DFT results

HfInGa₂ (P-4m2) / DFT-r2SCAN / density 9.29 g/cm³ / energy above competing phases 37 meV/atom / cohesive energy 3.95 eV/atom / states at Fermi level 0.29 per eV per atom
Nb₃V₂Te₄ (C2/m), double counting: fixed, bands: r2scan, kelvin: 600 / r2SCAN+DMFT at 600 K with a fixed double counting, paramagnetic / paramagnet's gap by DMFT 0.0 eV
Na3MoO5 (I4/mmm) / DFT-HSE06 / calculated band gap 3.32 eV
BaYCuFeO₅ (P4mm), couplings: orders-hse06, transition: Néel, kelvin: 300 / HSE06 fit to orders, Monte Carlo (remark: classical, and 688 K with the quantum factor) / Néel temperature by the fit to orders in HSE06 313 K; vs experimental value: BaYCuFeO5 (layered perovskite): Néel temperature 440 K (collinear commensurate order, spiral order below about 230 K)
La₂FeVO₆ (P-1) / r2SCAN+U / shear modulus 55 GPa / Young's modulus 150 GPa
Ba₂Cu₂Se₃ (C2/m) / DFT-r2SCAN / formation energy -1.37 eV per atom
GaAlO₃ (R32) / DFT-r2SCAN / bulk modulus 246 GPa
YCo5 (Imma) / DFT-r2SCAN / density 7.70 g/cm³ / energy above competing phases 12 meV/atom / cohesive energy 4.71 eV/atom / states at Fermi level 0.73 per eV per atom; vs experimental value: YCo5 (P6/mmm): density 7.6 g/cm³ (X-ray density)